Q: What does rev-vdW-DF2//r2SCAN+rVV10 give for the reaction Cu(CNCH3)2* + 2 Cl* → Cu vacancy + CuCl2(CNCH3)2(g) at a top Cu atom (originally bonded to 4 Cl) on (001) CuCl2 surface (1.67 nm² cell) (remark: not checked against measurements; a lower magnetic state may exist; a state may be metastable; another spin state is close in energy; its electronic state is in doubt)?
A: The etch product desorption energy is 2.36 eV.

Q: What does rev-vdW-DF2//r2SCAN+rVV10 give for the reaction Al(NH2)2* + F* → Al vacancy + AlF(NH2)2(g) at a top Al atom (originally bonded to 6 F) on six-coordinate site of α-AlF3(01-12) (1.92 nm² cell) (remark: not checked against measurements)?
A: The etch product desorption energy is 5.72 eV.

Q: What does rev-vdW-DF2//r2SCAN+rVV10 give for the reaction Sc(Me2amd)* + 2 F* → Sc vacancy + ScF2(Me2amd)(g) (Me2amd = N,N'-dimethylacetamidinate) at a top Sc atom (originally bonded to 6 F) on sixfold-coordinated site on ScF3(100) (1.62 nm² cell) (remark: not checked against measurements; includes a rearrangement of the surface; the vacancy's form may be peculiar to r2SCAN+rVV10)?
A: The etch product desorption energy is 4.36 eV.

Q: What does r2SCAN+rVV10 give for the reaction Hf(dmae)3* + Cl* → Hf vacancy + HfCl(dmae)3(g) (dmae = 2-dimethylaminoethoxide) at a top Hf atom (originally bonded to 4 O and 3 Cl) on m-HfO2(-111) chlorinated to 9.2 Cl per nm² (1.31 nm² cell) (remark: not checked against measurements; includes the strain of a crowded layer; may include a rearrangement of the surface)?
A: The etch product desorption energy is 2.32 eV.

Q: What does ωB97M-V//r2SCAN+rVV10 give for the reaction Hf(Me2amd)2* + 2 F* → Hf vacancy + HfF2(Me2amd)2(g) (Me2amd = N,N'-dimethylacetamidinate) at a top Hf atom (originally bonded to 6 F) on (-111) HfF4 surface (1.78 nm² cell) (remark: not checked against measurements)?
A: The etch product desorption energy is 4.22 eV.

Task: estimate the RPBE//r2SCAN+rVV10 result for the reaction CaCl2(NH3)2* + 2 H* (on O) → Ca vacancy holding 2 H + CaCl2(NH3)2(g) at a top Ca atom (originally bonded to 5 O) on clean CaO(100) slab (1.37 nm² cell) (remark: not checked against measurements; a state may be metastable).
Answer: etch product desorption energy 1.45 eV

Task: estimate the rev-vdW-DF2//r2SCAN+rVV10 result for the reaction Zr(DME)* + 4 F* → Zr vacancy + ZrF4(DME)(g) (DME = 1,2-dimethoxyethane) at a top Zr atom (originally bonded to 6 F; already out on the surface, 6.4 Å from its lattice site) on fluorinated monoclinic ZrO2(-111), with 18.0 F per nm² (in a rebuilt form of the surface, 1.33 nm² cell) (remark: not checked against measurements; includes a rearrangement of the surface; the surface has many rebuilt forms, and lower ones may exist; the surface is metastable, as it has a lower form).
Answer: etch product desorption energy 2.77 eV

Q: What does rev-vdW-DF2//r2SCAN+rVV10 give for the reaction Pb(py)* + 2 F* → Pb vacancy + PbF2(py)(g) (py = pyridine) at a top Pb atom (originally bonded to 7 F) on β-PbF2(111) slab (1.35 nm² cell) (remark: not checked against measurements; the vacancy's form may be peculiar to r2SCAN+rVV10)?
A: The etch product desorption energy is 2.96 eV.

Task: estimate the r2SCAN+rVV10 result for the reaction Co(C2H5)* + Cl* → CoCl(C2H5)(g) at the added Co atom (originally bonded to 4 Cl) on CoCl2(10-14) carrying one additional CoCl2 formula unit (1.49 nm² cell) (remark: not checked against measurements; another spin state is close in energy).
Answer: etch product desorption energy 1.74 eV

Task: estimate the r2SCAN+rVV10 result for the reaction BaH* + F* → Ba vacancy + BaHF(g) at a top Ba atom (originally bonded to 7 F) on (111) BaF2 surface (1.48 nm² cell) (remark: not checked against measurements).
Answer: etch product desorption energy 5.87 eV

Task: estimate the ωB97M-V//r2SCAN+rVV10 result for the reaction Hf(NMe2)* + 3 F* → Hf vacancy + HfF3(NMe2)(g) at a top Hf atom (originally bonded to 6 F) on non-crystalline HfOF2 (1.39 nm² cell) (remark: not checked against measurements; one site of one small amorphous model).
Answer: etch product desorption energy 3.42 eV

Q: What does RPBE//r2SCAN+rVV10 give for the reaction Ca(OCH3)2* → Ca vacancy + Ca(OCH3)2(g) at a top Ca atom (originally bonded to 7 F) on (111) CaF2 surface (1.52 nm² cell) (remark: not checked against measurements)?
A: The etch product desorption energy is 4.30 eV.

Q: What does HSE06-D3(BJ)//r2SCAN+rVV10 give for the reaction Cu(SMe2)2* + Cl* → Cu vacancy + CuCl(SMe2)2(g) at a top Cu atom (originally bonded to 3 Cl) on (110) CuCl surface (1.60 nm² cell) (remark: not checked against measurements; the whole slab distorted, so it may not be the real surface)?
A: The etch product desorption energy is 2.42 eV.

Q: What does rev-vdW-DF2//r2SCAN+rVV10 give for the reaction Sn(tfac)4* → Sn vacancy + Sn(tfac)4(g) (tfac = trifluoroacetylacetonate) at a top Sn atom (originally bonded to 6 F) on (001) SnF4 surface (1.65 nm² cell) (remark: not checked against measurements; a state is an ion pair, not a neutral adsorbed molecule; a state may be metastable)?
A: The etch product desorption energy is 2.91 eV.

Q: What does rev-vdW-DF2//r2SCAN+rVV10 give for the reaction Ga(acac)2* + F* → Ga vacancy + GaF(acac)2(g) at a top Ga atom (originally bonded to 6 F) on sixfold-coordinated site on GaF3(01-12) (2.01 nm² cell) (remark: not checked against measurements; a state may be metastable)?
A: The etch product desorption energy is 3.98 eV.

Q: What does HSE06-D3(BJ)//r2SCAN+rVV10 give for the reaction ZrH4* → Zr vacancy + ZrH4(g) at a top Zr atom (originally bonded to 6 F) on non-crystalline ZrF4 (1.39 nm² cell) (remark: not checked against measurements; one site of one small amorphous model)?
A: The etch product desorption energy is 4.39 eV.